monoclinic zirconium oxide, (La_Zr–Nb_Zr) defect complex, charge +1, spin 1/2, about C1 symmetry, nucleus: Zr with 7 O at 2.03 to 2.26 Å, 2.26 Å from the atom with the most spin by r2SCAN on HSE06 geometries (remark: a lower, rearranged state exists) => ⁹¹Zr quadrupole coupling constant C_Q -25.8 MHz, spin-up minus spin-down electron count in the atom's Voronoi cell -0.004 electrons
OH adsorbed on Br-terminated Si(100)-(2×1) with one Br per dimer atom, molecularly adsorbed at 0.85 per nm² by rev-vdW-DF2//r2SCAN+rVV10 (remark: not checked against measurements; a bond of the surface opens) => binding energy to the surface (negative if bound) -2.65 eV
amorphous oxide with a metal composition of In:Ga:Zn = 1:4:1, O atom (bonded to 1 In and 2 Ga; 3.44 Å from the defect) at interstitial H (charge +1; as a hydroxyl; nearest metals Ga at 2.3 Å, In at 2.8 Å, Ga at 3.0 Å, Zn at 3.1 Å and Ga at 3.2 Å) by DFT (r2SCAN) (remark: such values missed their lab check; a learned potential made the glass; includes a lasting rearrangement of the glass) => ¹⁷O quadrupole coupling C_Q (eQV_zz/h) 5.28 MHz, quadrupolar asymmetry parameter η_Q 0.44
7-cation-layer free-standing (0001) slab of hexagonal wurtzite AlN (P63mc), 2×2 cell, 3 OH⁻ on the positive face and 3 H⁺ on the negative face, 1 Sc substituting Al per 33 Å² cell, dopants in the outermost cation layer of the negative face by one-shot HSE06 on r2SCAN+rVV10 orbitals and geometries (remark: not checked against measurements; sensitive to the arrangement of H; the k-mesh can miss a band edge) => ionization energy at the positive polar face 6.02 eV, E_vac − E_VBM at the negative polar surface 4.25 eV, electron affinity (EA) on the face with positive polarisation charge 2.57 eV, electron affinity of the negative polar surface 0.80 eV, computed band gap (counting any surface states) 3.45 eV